Computed values

Task: estimate the r²SCAN result for FeCuSi in #194 (remark: not the ground state; doubtful; without LO-TO splitting).
Answer: top zone-centre optical mode 349 cm-1

Task: estimate the LDA result for PdIrSi2 in P4mm (remark: without LO-TO splitting).
Answer: top zone-centre optical mode 380 cm-1

Task: estimate the PET-OMat-S (machine-learned potential) result for Hf4RuAlC2 in #187 (remark: without LO-TO splitting).
Answer: top zone-centre optical mode 549 cm-1

Task: estimate the HSE result for Sr5Cu in #123 (remark: without LO-TO splitting).
Answer: top zone-centre optical mode 108 cm-1

Task: estimate the SevenNet-0 (machine-learned potential) result for Tl2PdF3Cl in #38 (remark: without LO-TO splitting).
Answer: top zone-centre optical mode 471 cm-1

Task: estimate the AM05 result for Pt2Pb3 in P-3m1 (remark: without LO-TO splitting).
Answer: top zone-centre optical mode 117 cm-1

Q: What does GGA-PBEsol give for BaAg2Ge3 in #191 (remark: without LO-TO splitting)?
A: The top zone-centre optical mode is 192 cm-1.

Q: What does GGA-PBEsol give for MgZr8 in #191 (remark: without LO-TO splitting)?
A: The top zone-centre optical mode is 232 cm-1.

Task: estimate the SevenNet-l3i5 (machine-learned potential) result for NbNi8 in I4/mmm (remark: without LO-TO splitting).
Answer: top zone-centre optical mode 260 cm-1

Task: estimate the PET-OMat-S (machine-learned potential) result for MnReB8 in #10 (remark: without LO-TO splitting).
Answer: top zone-centre optical mode 954 cm-1

Task: estimate the rigid-ion Morse (force field) result for CaSn2O5 in #15 (remark: without LO-TO splitting).
Answer: top zone-centre optical mode 833 cm-1

Task: estimate the PET-MAD-S 1.6 (machine-learned potential) result for Ba3SiBr2 in #71 (remark: without LO-TO splitting).
Answer: top zone-centre optical mode 204 cm-1

Q: What does MACE-MPA-0 (machine-learned potential) give for Na2YLaO4 in #10 (remark: without LO-TO splitting)?
A: The top zone-centre optical mode is 469 cm-1.

Task: estimate the PET-MAD-S 1.6 (machine-learned potential) result for ordered In0.8Ga0.2P0.8Sb0.2 in #160 (remark: without LO-TO splitting).
Answer: top zone-centre optical mode 356 cm-1

Task: estimate the GGA-PBEsol result for VAg3 in #139 (remark: not the ground state; without LO-TO splitting).
Answer: top zone-centre optical mode 204 cm-1

Task: estimate the SevenNet-0 (machine-learned potential) result for MoPt5Cu4 in P4/mmm (remark: without LO-TO splitting).
Answer: top zone-centre optical mode 195 cm-1

Q: What does r²SCAN give for Y6In2N in #225 (remark: without LO-TO splitting)?
A: The top zone-centre optical mode is 379 cm-1.

Q: What does SevenNet-0 (machine-learned potential) give for Mo4HfSiN2 in #187 (remark: without LO-TO splitting)?
A: The top zone-centre optical mode is 468 cm-1.

Task: estimate the GGA-PBEsol result for ordered Cs1.5Rb0.5S in #115 (remark: without LO-TO splitting).
Answer: top zone-centre optical mode 176 cm-1

Task: estimate the GGA-PBEsol result for gamma-brass Cu9In4 (remark: without LO-TO splitting).
Answer: top zone-centre optical mode 233 cm-1

Task: estimate the rVV10 result for C2H5N7O4 in #14 (pressure: 1 GPa) (remark: without LO-TO splitting).
Answer: top zone-centre optical mode 3301 cm-1

Task: estimate the rVV10 result for C12H16HgN2S8 in #12 (remark: without LO-TO splitting).
Answer: top zone-centre optical mode 3122 cm-1

Task: estimate the PET-OMAD-S (machine-learned potential) result for Ti3Ga3Al2 in #47 (remark: without LO-TO splitting).
Answer: top zone-centre optical mode 322 cm-1

Task: estimate the WC result for cubic NaNbO3 (pressure: 8 GPa) (remark: without LO-TO splitting).
Answer: top zone-centre optical mode 592 cm-1